Computed values

Task: estimate the r2SCAN meta-GGA result for an O vacancy holding one H (charge 0; with one electron trapped on metals) in amorphous Ga-Zn-O with Ga:Zn = 1:5 (remark: not checked against measurements; a learned potential made the glass; such forms are almost never the stable ones; most sites may ionize in a larger cell; some sites aren't minima in HSE06).
Answer: average overall EPR linewidth (standard deviation) from In, Ga and H hyperfine interactions for 25 sites 39.8 mT, square root of the second central moment of the full In, Ga and H EPR hyperfine pattern, minimum over 25 sites 0.7 mT, greatest overall electron spin resonance rms line width due to In, Ga and H hyperfine structure among 25 sites 134.6 mT and 1σ dispersion across 25 sites of the root-mean-square width of the complete electron paramagnetic resonance spectrum from In, Ga and H hyperfine couplings 42.1 mT

Task: estimate the r2SCAN meta-GGA result for an O vacancy (charge +1; the missing O was bonded to 1 In and 2 Ga; nearest metals Ga at 2.0 Å, In at 2.0 Å, Ga at 2.5 Å, Ga at 3.0 Å and Ga at 3.4 Å) in amorphous In-Ga-O with In:Ga = 1:2 (remark: not checked against measurements; a learned potential made the glass; this form is never the stable one in HSE06).
Answer: standard deviation σ of the entire In, Ga and H hyperfine pattern in ESR 345.2 mT, rms EPR linewidth ΔB_rms (whole pattern, In, Ga and H hyperfine structure, top-contributing nucleus left out) 22.5 mT and normalized participation ratio of the spin density (~180-atom cell) 0.041